DFT results

r2SCAN, from the optical spectrum gives Sr3Au8Sn3 in Pnnm a Drude plasma frequency of 3.06 eV.

r2SCAN, from the optical spectrum predicts that CaNdB12 in Fm-3m has a Drude plasma frequency of 4.17 eV.

r2SCAN, from the optical spectrum gives La4SnTe3 in Cmmm a Drude plasma frequency of 3.58 eV.

r2SCAN, from the optical spectrum predicts that Tb4GeTe3 in Cmmm has a Drude plasma frequency of 3.57 eV.